Calculated properties

compound, system, method, Sb 5p component of the MO emptied upon vertical ionization [%], C 2p component of the MO emptied upon vertical ionization [%], Sb 5s component of the MO emptied upon vertical ionization [%], H 1s component of the MO emptied upon vertical ionization [%], rms radius of the orbital vacated by ionization without geometry relaxation [Å]
gaseous SbH(iPr)2, name: hydridodiisopropylantimony, ωB97M-V//ωB97X-D3(BJ), 61, 19, 11, 7, 2.0